DFT results

| Compound | Case | Functional | Remark | Result |
|---|---|---|---|---|
| bare Cu(111) | one impact of a neutral 25 eV Xe atom, incident along the normal, on a line that passes 0.71 Å from Cu at the top and 1.90 Å from Cu at the top, slab at 0 K, depths below the host's highest atom, negative above it | r²SCAN molecular dynamics | one trajectory, not a mean | nearest-neighbor distance of the projectile at t = 1.3 fs 4.38 Å; nearest-neighbor distance of the projectile at t = 11.6 fs 3.77 Å; nearest-neighbor distance of the projectile at t = 22.3 fs 3.13 Å; nearest-neighbor distance of the projectile at t = 33 fs 2.51 Å; nearest-neighbor distance of the projectile at t = 44.2 fs 1.93 Å; nearest-neighbor distance of the projectile at t = 51.9 fs 1.76 Å |
| pristine W(110) | one impact of a neutral 35 eV Ar atom, incident perpendicular to a 0 K slab, targeted 0.1 Å from the middle of the widest opening between the top atoms, undeflected path passing 1.57 Å from one top W atom and 1.73 Å from another, depths positive below and negative above the uppermost host atom | r²SCAN molecular dynamics | one trajectory, not a mean | nearest-neighbor distance of the projectile at t = 1 fs 4.27 Å; nearest-neighbor distance of the projectile at t = 6 fs 3.67 Å; nearest-neighbor distance of the projectile at t = 11 fs 3.10 Å; nearest-neighbor distance of the projectile at t = 16.1 fs 2.56 Å; nearest-neighbor distance of the projectile at t = 21.3 fs 2.09 Å; nearest-neighbor distance of the projectile at t = 27.2 fs 1.78 Å |
| dimerized Si(100) (2×1) with a single H chemisorbed on every dimer atom | one impact of a neutral 50 eV Ar atom, along the normal, straight-in line passing 0.35 Å from H (z = +1.4 Å) and 0.28 Å from Si (z = 0), z from the top, slab at 0 K, depth convention positive below the host's highest atom | r²SCAN molecular dynamics | one trajectory, not a mean | nearest-neighbor distance of the projectile at t = 23.9 fs 1.42 Å; nearest-neighbor distance of the projectile at t = 34.4 fs 2.42 Å; nearest-neighbor distance of the projectile at t = 97.6 fs 2.87 Å; nearest-neighbor distance of the projectile at t = 192.2 fs 2.69 Å; nearest-neighbor distance of the projectile at t = 242.8 fs 3.21 Å; nearest-neighbor distance of the projectile at t = 311 fs 3.62 Å |
| reconstructed β-Si3N4(0001) surface, free of adsorbates | one impact of a neutral 15 eV Ar atom, θi = 0°, aim point 0.1 Å off the centre of the largest gap between the top atoms, impact parameters 0.24 Å to N (1.7 Å below the top) and 1.54 Å to Si (1.9 Å below the top), T = 0 K, depth zero at the host's topmost atom and positive inward | r²SCAN molecular dynamics | one trajectory, not a mean | nearest-neighbor distance of the projectile at t = 1.3 fs 3.41 Å; nearest-neighbor distance of the projectile at t = 8.9 fs 2.77 Å; nearest-neighbor distance of the projectile at t = 16.8 fs 2.17 Å; nearest-neighbor distance of the projectile at t = 24.1 fs 1.90 Å; nearest-neighbor distance of the projectile at t = 28.2 fs 1.98 Å; nearest-neighbor distance of the projectile at t = 64.9 fs 2.26 Å |